Within r²SCAN, Ta2Mo3Co3 [Amm2] is found to have a density of electronic states g(E) within roughly 0.2 eV on either side of the Fermi level of 1.179 states/eV per atom.